Computed values

DFT-PBEsol gives a neutral interstitial O atom in CSWZr (No. 187) (32-atom cell) a density of states within about 0.4 eV of the Fermi level of 0.378 states/eV per atom.

DFT-HSE06 gives a sheet of BiSbSeTe2 (remark: doubtful) an ionization energy of 5.62 eV.

DFT (LDA) gives CGeSi5Sn (No. 8) (remark: doubtful: it includes the strain energy of another functional's geometry) an energy of formation of 0.28 eV/atom.

DFT-PBEsol predicts that a neutral Si-on-Sn antisite defect (next to 2 Si and 2 Sn) in Sn3Si5 (tin silicide) (No. 1) (32-atom cell) has a density of states within about 0.4 eV of the Fermi level of 0.148 states/eV per atom.